Calculated properties

CrSe3 [P21/m] by r2SCAN+rVV10 => elastic stiffness C46 6.3 GPa
C22H32NiO4P2S4 [P-1, triclinic] by r2SCAN+rVV10 => elastic stiffness C44 8.7 GPa, elastic stiffness C55 7.8 GPa, elastic stiffness C66 7.7 GPa, elastic stiffness C14 -4.5 GPa, elastic stiffness C15 -0.4 GPa, elastic stiffness C16 -0.3 GPa